DFT results

Within r2SCAN, lanthanum incorporated on the scandium sublattice in cubic scandium(III) oxide (on the 8a site with 6 O neighbours at a mean 2.12 Å) is found to have a number of singly occupied orbitals in the +2 charge state of 0.0.

Within r2SCAN+rVV10, an interstitial nitrogen atom in stibnite antimony(III) sulfide (remark: the spin is unsure; a lower state may be missing) is found to have a number of singly occupied orbitals in the +5 charge state of 0.0, a number of singly occupied orbitals in the +4 charge state of 1, a number of singly occupied orbitals in the +3 charge state of 0.0, a number of singly occupied orbitals in the 0 charge state of 1, a number of singly occupied orbitals in the -1 charge state of 0.0 and a number of singly occupied orbitals in the -3 charge state of 0.0.

Within r2SCAN, palladium incorporated on the zinc sublattice in zinc-blende ZnS in F-43m, no. 216 (remark: the spin is unsure) is found to have a number of singly occupied orbitals in the +1 charge state of 3, a number of singly occupied orbitals in the 0 charge state of 2, a number of singly occupied orbitals in the -1 charge state of 1, a number of singly occupied orbitals in the -2 charge state of 0.0, a m_loc(Pd), q = +1, PAW-sphere projection of 1.14 μB and a m_loc(Pd), q = 0, PAW-sphere projection of 0.96 μB.

Antimony incorporated on the zinc sublattice in MgSe8Zn7 in F-43m, no. 216 (an ordered alloy, on the 4b site with 4 Se neighbours at a mean 2.47 Å) was studied in r2SCAN, where its number of singly occupied orbitals in the +2 charge state equals 1, its number of singly occupied orbitals in the +1 charge state equals 0.0, its number of singly occupied orbitals in the 0 charge state equals 1, its number of singly occupied orbitals in the -1 charge state equals 0.0, its m_loc(Sb), q = +2, PAW-sphere projection equals 0.09 μB and its m_loc(Sb), q = 0, PAW-sphere projection equals 0.31 μB.

Within r2SCAN, silver incorporated on the aluminum sublattice in Al7GaN8 in Cm, no. 8 (an ordered alloy, on the 2a site with 4 N neighbours at a mean 1.90 Å) (remark: the spin is unsure) is found to have a number of singly occupied orbitals in the +1 charge state of 3, a number of singly occupied orbitals in the 0 charge state of 2, a number of singly occupied orbitals in the -1 charge state of 1, a number of singly occupied orbitals in the -2 charge state of 0.0, a m_loc(Ag), q = +1, PAW-sphere projection of 0.56 μB and a m_loc(Ag), q = 0, PAW-sphere projection of 0.45 μB.

Within r2SCAN, potassium incorporated on the hafnium sublattice in zircon-type hafnium(IV) silicate is found to have a number of singly occupied orbitals in the +1 charge state of 0.0, a number of singly occupied orbitals in the -2 charge state of 1 and a number of singly occupied orbitals in the -3 charge state of 0.0.

Within r2SCAN, gallium incorporated on the zirconium sublattice in orthorhombic lead zirconium oxide is found to have a number of singly occupied orbitals in the 0 charge state of 1 and a number of singly occupied orbitals in the -1 charge state of 0.0.

Within r2SCAN, selenium incorporated on the oxygen sublattice in zircon (ZrSiO4) is found to have a number of singly occupied orbitals in the +6 charge state of 0.0, a number of singly occupied orbitals in the +5 charge state of 1, a number of singly occupied orbitals in the +4 charge state of 0.0, a number of singly occupied orbitals in the +3 charge state of 1, a number of singly occupied orbitals in the +1 charge state of 1 and a number of singly occupied orbitals in the 0 charge state of 0.0.